Calculated properties

compound	symmetry	case	method	remark	result
InAl2N3	I-4m2	-	optB88-vdW	-	CBM effective mass 0.21 m0
NiZn3	P4/mmm	in the NiCu3 lattice	PBE	doubtful	mean Fermi velocity ⟨v_F⟩ 6.728 10⁵ m/s